First-principles data

Bi2TiO5 in Cmc21 by HSE06 hybrid DFT => magnetic moment per atom 0.0 μB/atom
CuSeF in P-1 by r2SCAN meta-GGA => magnetic moment per atom 0.0 μB/atom
SnSbAs in P4/nmm by r2SCAN meta-GGA => magnetic moment per atom 0.0 μB/atom
C2H6B2F2 in P-1 by r2SCAN+D4 => magnetic moment per atom 0.0 μB/atom
NiZr(BO3)2 in R-3 by r2SCAN+U => magnetic moment per atom 0.0 μB/atom
ZrMoC2 in P63/mmc by r2SCAN meta-GGA => magnetic moment per atom 0.0 μB/atom
Pb4Sn2Ta2O13 in Imm2 by r2SCAN meta-GGA => magnetic moment per atom 0.0 μB/atom
ordered SnTe0.5Se0.5 in P21 by r2SCAN+rVV10 => magnetic moment per atom 0.0 μB/atom
LiDy2VO6 in Pm by r2SCAN meta-GGA (remark: 4f moments left out) => magnetic moment per atom 0.0 μB/atom
NaCa3Zr4N8 in R-3m by r2SCAN meta-GGA (remark: the magnetic order is undecided) => magnetic moment per atom 0.0 μB/atom
MgGa3 in Pm-3m by r2SCAN meta-GGA => magnetic moment per atom 0.0 μB/atom
Hf4N5 in I4/m by r2SCAN meta-GGA => magnetic moment per atom 0.0 μB/atom
SrCaYCu2Si2S in R3m by r2SCAN meta-GGA => magnetic moment per atom 0.0 μB/atom
CaLa4N4 in I4/m by r2SCAN meta-GGA (remark: the magnetic order is undecided) => magnetic moment per atom 0.1 μB/atom
CoGa2 in P4/mmm by r2SCAN meta-GGA => magnetic moment per atom 0.0 μB/atom
Sm3Cu2O6 in I4/mmm by r2SCAN meta-GGA (remark: 4f moments left out) => magnetic moment per atom 0.0 μB/atom
Al6Sb4Te3 in Imm2 by r2SCAN+rVV10 => magnetic moment per atom 0.0 μB/atom
ordered Ge0.5Si0.5N in P3m1 by r2SCAN+rVV10 => magnetic moment per atom 0.0 μB/atom
PbSnSe4 in P4122 by r2SCAN meta-GGA => magnetic moment per atom 0.0 μB/atom
Nb4CAs3 in P63/mmc by r2SCAN meta-GGA => magnetic moment per atom 0.0 μB/atom
TiWC2 in R-3m by r2SCAN meta-GGA => magnetic moment per atom 0.0 μB/atom
ZrPtGe in P63mc by r2SCAN meta-GGA => magnetic moment per atom 0.0 μB/atom
HfTaCP in Pnnm by DFT (PBEsol) => magnetic moment per atom 0.0 μB/atom
CH3NH3Na2InSi(BF4)2F6 in R3m by r2SCAN+rVV10 => magnetic moment per atom 0.0 μB/atom
Ti5ON4 in C2/m by r2SCAN meta-GGA => magnetic moment per atom 0.0 μB/atom
Ag2MgIn4Te4Se4 in P-42m by r2SCAN+D4 => magnetic moment per atom 0.0 μB/atom
KVO3 in C2/c by r2SCAN+rVV10 => magnetic moment per atom 0.0 μB/atom
Sc3Re2GeB2 in I4cm by r2SCAN meta-GGA => magnetic moment per atom 0.0 μB/atom
InSbOS2 in Pnma by r2SCAN+rVV10 => magnetic moment per atom 0.0 μB/atom
Ti3Rh2SnO in Fd-3m by DFT (PBEsol) => magnetic moment per atom 0.0 μB/atom
Na2Li2BaBi2 in R-3m by HSE06+D3 => magnetic moment per atom 0.0 μB/atom
BaGaSnH in R3m by r2SCAN meta-GGA => magnetic moment per atom 0.0 μB/atom